| formula | space group | case | method | remark | substitution energy [eV] |
|---|---|---|---|---|---|
| Co2Hf3Ni4Si6 | C2/m, no. 12 | Zn_Ni (site 1 of 2), site fraction 1/12 | PET-OMat-S (machine-learned potential) | - | 1.35 |
| AgZr2 | I4/mmm, no. 139 | Pb_Ag, site fraction 1/9 | optB88-vdW | doubtful: it includes the strain energy of another functional's geometry | 0.34 |
| SrGa6 | P4/mmm | Hg substituting for Ga (3-fold site), 1 in 24 | hybrid DFT (HSE06) | - | 0.17 |
| CaCuLaPd | F-43m, no. 216 | Lu_La, site fraction 1/8 | DFT (PBEsol) | doubtful | -0.13 |